First-principles data

PW91 run on AuGaSe2 (space group P3m1) finished: density of states within about 0.2 eV of the Fermi level = 0.283 states/eV per atom
DFT-PBE run on NiAl (space group R-3m), biaxially strained by +4.5% in the (0001) plane, cell otherwise fixed finished: density of states within about 0.2 eV of the Fermi level = 0.420 states/eV per atom, mean Fermi velocity = 6.265 10⁵ m/s, energy relative to the unstrained cell = 43.29 meV/atom, mean in-plane stress, positive in tension = 11.15 GPa